Calculated properties

When polar orthorhombic (Pca21) Hf0.5Zr0.5O2 with Si on 6.25% of the cation sites and uncompensated vacancies on 3.12% of the O sites (stress-free, one quasi-random Hf15Zr15Si2O62 cell, single domain, axis 1 the long one and 3 along the polarization as counted from fluorite) is calculated with r2SCAN+rVV10 (remark: not checked against measurements; the polar phase is strongly distorted; uncertain, as one strain is very soft; functionals disagree widely), the 33 component of the piezoelectric strain tensor d is -3.7 pm/V.

We ran r2SCAN+rVV10 on Li/Si co-substituted wurtzite GaN with cation-site fractions of 4.17% Li and 8.33% Si (0 GPa, Ga$_{42}$Si$_{4}$Li$_{2}$N$_{48}$ quasirandom supercell, single configuration, one polar domain) (remark: this method missed its lab check) and found that its 33 component of the piezoelectric strain tensor d is 2.7 pm/V, its 31 component of the piezoelectric strain tensor d is -1.4 pm/V, its 15 component of the piezoelectric strain tensor d is -3.1 pm/V and its d33,f (clamped film, along c) is 2.03 pm/V.